DFT results

Calculations on ScFe₄Al₈(101) (space group No. 139) with r2SCAN yield a surface energy of 1.91 J/m2.

Calculations on Er₂FeCo₂(021) (space group No. 64) with r2SCAN yield a surface energy of 1.53 J/m2.

With r2SCAN, we obtain for Ca₂Cu₂Si(100) (space group No. 15) a surface energy of 0.89 J/m2.

Calculations on TiMnPt₂(100) (space group No. 123) with r2SCAN yield a surface energy of 2.15 J/m2.